{"compound": "amorphous InGaZnO4 (cooled at 270 K/ps)", "system": "In atom (bonded to 6 O at 2.12 to 2.22 Å), defect-free, quenched sample 6", "method": "HSE06 on r²SCAN geometries", "remark": "such values missed their lab check, which had only other elements; a learned potential made the glass", "nuclear quadrupole interaction constant C_Q(¹¹⁵In) [MHz]": -113}